Computed values

α-cristobalite SiO2(101) surface with 4.9 Si-CH3 groups per nm², surface Si atom (bonded to 3 O, and to F of the adsorbate; 2.3 Å below the adsorbate-free surface's top heavy atom) beside reacted F2 (split into CH3F (with CH3 from the slab, with no bond to the surface) and F (on Si)), 0.61 nm⁻² coverage by HSE06 ΔSCF on r2SCAN+rVV10 geometries (remark: its lab check passed, but had no case like this; other products may be lower) => Si 2p3/2 BE (vs. E_vac of the adsorbate-free surface, one-point calibration to experiment) 108.20 eV, Si 2p3/2 relative binding energy (substrate line set to zero) 0.73 eV
bare Si(100), with buckled dimers (p(2×2)), surface Si atom (bonded to 3 Si, and to Al of the adsorbate; 0.1 Å below the adsorbate-free surface's top heavy atom; one of 2 alike) beside reacted AlEt3 (split into C4H10Al (on Si) and C2H5 (on Si)), coverage 0.85 per nm² by HSE06 ΔSCF on r2SCAN+rVV10 geometries (remark: its lab check passed, but had no case like this; other products may be lower) => Si 2p3/2 BE (vs. E_vac of the adsorbate-free surface, one-point calibration to experiment) 103.70 eV, Si 2p3/2 relative binding energy (substrate line set to zero) -0.59 eV
pristine CoSi2(111) terminated by a complete Si–Co–Si triple layer, surface Si atom (bonded to 3 Co, and to N and Si of the adsorbate; 0.2 Å above the adsorbate-free surface's top heavy atom) beside reacted SiH3(NiPr2) (split into C6H16NSi (on Co and Si) and H (on Co and Si)), 0.91 nm⁻² coverage by PBEsol ΔSCF on r2SCAN+rVV10 geometries (remark: its lab check passed, but had no case like this; other products may be lower) => binding energy Eb of the silicon 2p3/2 level with respect to the Fermi energy after calibration to one experimental line 99.58 eV, Si 2p3/2 relative binding energy (substrate line set to zero) 0.00 eV
bare, unpassivated NiSi(010) (space group No. 62, Pnma setting, b shortest), surface Si atom (bonded to 4 Ni and Si, and to Si of the adsorbate; 0.1 Å above the adsorbate-free surface's top heavy atom) beside reacted SiH2Cl2 (split into ClH2Si (on Ni and Si) and Cl (on Si)), 0.89 nm⁻² coverage by PBEsol ΔSCF on r2SCAN+rVV10 geometries (remark: its lab check passed, but had no case like this; the thin slab distorts; the surface is metastable, as it has a lower form; other products may be lower) => binding energy Eb of the silicon 2p3/2 level with respect to the Fermi energy after calibration to one experimental line 99.37 eV, Si 2p3/2 relative binding energy (substrate line set to zero) -0.39 eV